Computed values

| crystal | space group | method | heat of formation [eV atom⁻¹] |
|---|---|---|---|
| YAgS2 | Fd-3m | r²SCAN | -1.5 |